Simulation summary

When ReIr₅ [Cmmm] is calculated with HSEsol (remark: without LO-TO splitting), the highest-frequency Γ mode without LO–TO splitting is 223 cm^-1.

When Zr₂TaNb₅Se₁₂ [P1] is calculated with r2SCAN, the electron band mass is 1.13 m0.

We ran BEEF-vdW on SrBaCu₂As₂ [P-3m1] and found that its formation energy per atom is -0.81 eV per atom.

We ran HISS on Ca₄ZnO₅ [I4] (+3.6% shear strain between [001] and [110]) (remark: without LO-TO splitting) and found that its highest-frequency Γ mode without LO–TO splitting is 473 cm^-1.